Calculated properties

crystal  theory  band offset VBM(film) − VBM(substrate) [eV]  band offset CBM(film) − CBM(substrate) [eV]
orthorhombic calcium bromide (010) covered by monoclinic Cu2SiSe3 (010)  r2SCAN+rVV10 with HSE06 band edges  2.36  -2.11
R-3m RbLuS2(0001) on R-3c Al2O3(0001)  r2SCAN+rVV10 with HSE06 band edges  2.66  -2.30